rev-vdW-DF2 predicts that solid Zr(C13H21)(Me)3 (C13H21 has SMILES CC(C)(C)c1cc[c-](C(C)(C)C)c1) (hypothetical molecular crystal isostructural with its hafnium counterpart, space group P21/c, 4 formula units per primitive cell) has a mean Zr-C bond length of 2.427 Å, a shortest intermolecular C-H contact of 2.56 Å, a shortest intermolecular H-H contact of 2.12 Å and a shortest intermolecular C-C contact of 3.60 Å.
rev-vdW-DF2 predicts that solid Zr(C13H19)(C7H7) (C13H19 has SMILES C=C(C)[CH-]C1=CCC2CC1C2(C)C, C7H7 has SMILES C1=CC=C[CH-]C=C1) (molecular solid, space group P212121, 4 formula units in the primitive cell) has a mean Zr-C bond length of 2.438 Å, a shortest intermolecular H-H contact of 2.14 Å, a shortest intermolecular C-H contact of 2.72 Å, a shortest intermolecular C-C contact of 3.44 Å and a shortest intermolecular Zr-C contact of 4.29 Å.